Calculations on RuSiZr (Pnma) (under uniaxial strain of +2.4% in the [001] direction, other dimensions fixed) with BEEF-vdW yield a calculated bandgap energy of 0.0 eV. Experimentally, unstrained RuSiZr (Fe2P type, P-62m) has a band gap of 0 eV (a metal, no gap).
Calculations on Bi₄S₇Sn (Cm) (uniaxially strained by -1.5% along [100]) with HSE06 yield a calculated smallest direct gap of 0.989 eV, an E_strain of 1.027 meV/atom and a longitudinal stress in uniaxial tension (+) or compression (−) of -0.510 GPa.
Calculations on KAgGaBO4 (I-4) with SevenNet-l3i5 (machine-learned potential) yield a Voigt–Reuss–Hill shear modulus of 33.16 GPa, a Young's modulus (Voigt–Reuss–Hill average) of 90.60 GPa, a c11 of 180.8 GPa, a c12 of 67.48 GPa, a c13 of 97.74 GPa and a c33 of 131.6 GPa.
With HSE06, we obtain for Fe2Co3Pd4 (C2/m) (remark: doubtful: it includes the strain energy of another functional's geometry) an E_form of -0.3 eV per atom.
Calculations on C₄H₉P₇ (P2₁/m) with MS0 (remark: doubtful: it includes the strain energy of another functional's geometry) yield an E_form of 0.1 eV per atom.
With PBEsol, we obtain for MgO₃Si ilmenite (-1.5% biaxial strain parallel to (112̄0)) a calculated bandgap energy of 6.2 eV. Experimentally, unstrained MgO3Si (enstatite, Pbca) has a band gap of 8.8 eV (300 K, normal-incidence specular reflectance).
Calculations on AuMgPd₂ (P4₂/mmc) with PET-MAD-S 1.6 (machine-learned potential) yield a volume of 16 Å³/atom.
Calculations on Al₈As₇Sb (I4̄2m) with GFN1-xTB (tight binding) yield a volume of 22 Å³/atom.
With HSE06, we obtain for Ge6SnSi3C6 (Pm) (+2% biaxial strain in the (001) plane) a calculated bandgap energy of 0.8 eV.
Calculations on Na2H4GaO4Cl (P4/nmm) with MACE-MPA-0+D3(BJ) (machine-learned potential) yield a c44 of 19.64 GPa, a ν_VRH of 0.303, a polycrystalline P-wave velocity of 4.357 km/s, an isotropic aggregate V_S of 2.315 km/s and an elastic Debye temperature θ_D of 335.3 K.
With r²SCAN, we obtain for Cr₄FeIr₄ (Imm2) (remark: doubtful: the average over energy may be far from the value at the Fermi level itself, and can even change the other way) an average DOS within approximately ±0.2 eV of the Fermi level of 1.116 states/eV per atom.
Calculations on Sn2SSeTe2 (P3m1) with HSE06 yield a calculated bandgap energy of 0.0 eV.